the surface reaction H₂(a) → 2 H(a) on ruthenium (10-15) precovered with 1.8 dmpd per square nanometre (1.69 nm² cell, dmpd: 2,4-dimethylpentadienyl) was studied in harmonic transition-state theory on RPBE//rev-vdW-DF2 (remark: any barrier to entering the layer is left out), where its log10 of the reactive sticking coefficient at 300 °C, neglecting site blocking by the layer equals 0.0.